{"formula": "Ti9In3O2", "sg": "C2/m", "xc": "r2SCAN", "site magnetic moment (max.) [Bohr magnetons]": 0.71, "saturation magnetic polarisation Js [T]": 0.00, "magnitude of the spin polarisation of the Fermi-level density of states [%]": 0.00}